Computed values

1. zinc-blende GaAs (F-43m), Ag on Ga's site: DD-RSH-CAM (remark: this charge state isn't settled) d_min(Ag–As), q = +1 2.50 angstrom, off-center displacement of Ag (charge state +1) 0.02 angstrom